Simulation summary

Q: What does PW91 give for a nanosheet of molybdenum disulfide?
A: The theoretical min. direct gap is 1.704 eV.

Q: What does HSE06@PBE give for WMoSe2Te2 (space group P3m1)?
A: The theoretical energy band gap is 0.98 eV.

Task: estimate the DFT-PBEsol result for cubic ReNi2Si (space group Fm-3m, #225) (constrained to the MnNi2Si lattice).
Answer: density of states N(E) averaged over approximately EF ± 0.2 eV 1.131 states/eV per atom and average Fermi velocity 2.686 10⁵ m/s

Task: estimate the DFT (LDA) result for tetragonal Na2Cu2SeTe (space group P4mm, #99) (remark: doubtful: the gap is so narrow that the bands may be inverted).
Answer: directionally averaged hole effective mass (harmonic mean) 0.137 m_e

Task: estimate the HSE06@PBE result for K2AuAs (space group Cmcm) (+1% biaxial strain in the (001) plane).
Answer: theoretical min. direct gap 1.602 eV

Task: estimate the DFT-PBEsol result for cubic lead titanate (pressurized to 12 GPa).
Answer: directionally averaged hole effective mass (harmonic mean) 0.389 m_e

Q: What does SevenNet-l3i5 (machine-learned potential) give for trigonal Cu2InAlO4 (space group P312, #149)?
A: The B0 is 150 GPa.

Q: What does DFT-PBEsol give for tetragonal lanthanum oxychloride (space group P4/nmm, #129)?
A: The theoretical min. direct gap is 3.960 eV.